DFT results

| crystal | space group | functional | result |
|---|---|---|---|
| cesium sodium scandium hydride Cs2NaScH6 | Fm-3m | r2SCAN+D3(BJ) | electron effective mass m* 0.95 mₑ |
| Ca4SeSF4 | Cmmm | PBE0 | cell volume per atom 17.1 Å³ per atom |
| Cd5SSe3Te | R3m | Stillinger-Weber (force field) | cell volume per atom 28.2 Å³ per atom |
| intermetallic ScNb4Cu | P4/mmm | r2SCAN+SOC | N(E) within ~0.2 eV of EF 0.975 states/eV per atom |